First-principles data

With DFT (r2SCAN), we obtain for cubic Na3AlP3O9N (space group P213, No. 198) an elastic constant (C11) of 98.5 GPa, an elastic constant (C12) of 47.6 GPa and an elastic constant (C44) of 52.7 GPa.
With DFT (r2SCAN), we obtain for hexagonal Sc3PdCu2Al3 (space group P-62m, No. 189) an elastic constant (C11) of 177 GPa, an elastic constant (C12) of 57.7 GPa, an elastic constant (C13) of 100 GPa, an elastic constant (C33) of 114 GPa and an elastic constant (C44) of 84.4 GPa.
With DFT (r2SCAN), we obtain for HgZrF6 (space group Fm-3m) an elastic constant (C11) of 134 GPa, an elastic constant (C12) of 39.6 GPa and an elastic constant (C44) of 4.4 GPa.
Calculations on SrLa5Bi6 (space group C2/m) with r²SCAN+rVV10 yield an elastic constant (C44) of 37.7 GPa, an elastic constant (C55) of 37.3 GPa, an elastic constant (C66) of 25.3 GPa, an elastic constant (C15) of -17.3 GPa, an elastic constant (C25) of 17.6 GPa and an elastic constant (C35) of -0.1 GPa.
With DFT (r2SCAN), we obtain for tetragonal nickel monoboride (NiB) (space group I41/amd, No. 141) an elastic constant (C11) of 387 GPa, an elastic constant (C12) of 210 GPa, an elastic constant (C13) of 202 GPa, an elastic constant (C33) of 509 GPa, an elastic constant (C44) of 117 GPa and an elastic constant (C66) of 121 GPa.
Calculations on tetragonal ScZrPdZn (space group P4mm, No. 99) with DFT (r2SCAN) yield an elastic constant (C11) of 146 GPa, an elastic constant (C12) of 97.6 GPa, an elastic constant (C13) of 90.1 GPa, an elastic constant (C33) of 152 GPa, an elastic constant (C44) of 45.0 GPa and an elastic constant (C66) of 58.8 GPa.
With DFT (r2SCAN), we obtain for monoclinic CsN3S2O4 (space group P21/c, No. 14) an elastic constant (C46) of 0.7 GPa.
With r²SCAN+U, we obtain for tetragonal Mg30CoAlO32 (space group P4/mmm, No. 123) an elastic constant (C11) of 311 GPa, an elastic constant (C12) of 98.0 GPa, an elastic constant (C13) of 96.3 GPa, an elastic constant (C33) of 312 GPa, an elastic constant (C44) of 150 GPa and an elastic constant (C66) of 151 GPa.
Calculations on orthorhombic Y4Ni3Ag (space group Pmm2, No. 25) with DFT (r2SCAN) yield an elastic constant (C44) of 31.6 GPa, an elastic constant (C55) of 24.9 GPa and an elastic constant (C66) of 29.1 GPa.
With r²SCAN+rVV10, we obtain for Y6GeTe5 (space group C2/m) an elastic constant (C46) of 20.6 GPa.
Calculations on triclinic C6H12N2O5S (space group P-1, No. 2) with r²SCAN+rVV10 yield an elastic constant (C24) of 0.3 GPa, an elastic constant (C25) of 3.7 GPa, an elastic constant (C26) of -5.9 GPa, an elastic constant (C34) of 9.7 GPa, an elastic constant (C35) of -1.5 GPa and an elastic constant (C36) of 1.4 GPa.
With DFT (r2SCAN), we obtain for monoclinic Sc4AsP2Se (space group P2/m, No. 10) an elastic constant (C44) of 79.0 GPa, an elastic constant (C55) of 79.2 GPa, an elastic constant (C66) of 67.6 GPa, an elastic constant (C15) of -17.5 GPa, an elastic constant (C25) of 17.4 GPa and an elastic constant (C35) of -0.4 GPa.
Calculations on orthorhombic Li4Nd3Ge4 (space group Immm, No. 71) with DFT (r2SCAN) yield an elastic constant (C11) of 134 GPa, an elastic constant (C12) of 42.6 GPa, an elastic constant (C13) of 25.2 GPa, an elastic constant (C22) of 99.0 GPa, an elastic constant (C23) of 21.4 GPa and an elastic constant (C33) of 146 GPa.
With DFT (r2SCAN), we obtain for monoclinic AuAsO4 (space group C2/c, No. 15) an elastic constant (C11) of 75.6 GPa, an elastic constant (C12) of 21.5 GPa, an elastic constant (C13) of 32.0 GPa, an elastic constant (C22) of 23.6 GPa, an elastic constant (C23) of 23.9 GPa and an elastic constant (C33) of 69.4 GPa.
Calculations on triclinic La6NiRhIn2 (space group P-1, No. 2) with DFT (r2SCAN) yield an elastic constant (C45) of -2.1 GPa, an elastic constant (C46) of -2.8 GPa and an elastic constant (C56) of 0.9 GPa.
Calculations on tetragonal Zr6IrPd (space group I4/mmm, No. 139) with DFT (r2SCAN) yield an elastic constant (C11) of 185 GPa, an elastic constant (C12) of 101 GPa, an elastic constant (C13) of 97.2 GPa, an elastic constant (C33) of 147 GPa, an elastic constant (C44) of 68.1 GPa and an elastic constant (C66) of 53.2 GPa.